LaNiCuGa in R3m, #160 (+3% [1-100] uniaxial strain, lateral dimensions fixed) was studied in r2SCAN+rVV10, where its electronic density of states near the Fermi level (within about 0.2 eV) equals 0.672 states/eV per atom, its avg. Fermi velocity vF equals 4.020 10⁵ m/s, its strain energy Es equals 8.043 meV/atom and its uniaxial stress σ (positive in tension) equals 4.406 GPa.

Within vdW-DF-cx, OsOBr2 in Immm, #71 is found to have an electronic density of states near the Fermi level (within about 0.2 eV) of 0.228 states/eV per atom and an avg. Fermi velocity vF of 7.888 10⁵ m/s.

Ta3Ni in Pm-3n, #223 was studied in BEEF-vdW, where its compression modulus equals 201 GPa.

Within WC, Sn4CO in P2/m is found to have a calculated energy gap of 0.0 eV.

CoGe4 in Ccce, #68 was studied in HSE, where its shear sound speed (polycrystalline) equals 3.227 km s⁻¹ and its Debye temperature ΘD from the average sound velocity equals 419.6 K.

CuSn4 in Ccce, #68 was studied in GGA-PBEsol, where its longest center-to-vertex distance in the Cu coordination polyhedron equals 2.769 Å.

Within HSE, MoW3O8 in Pm-3m is found to have a total magnetic moment per atom of 0.7 Bohr magnetons per atom.

Hg4SSe3 in R3m, #160 (at the lattice parameters of Cd4SSe3) was studied in GGA-PBEsol, where its wavenumber of the lowest-lying optical phonon at the Brillouin zone centre (negative if imaginary) equals 16.82 cm-1.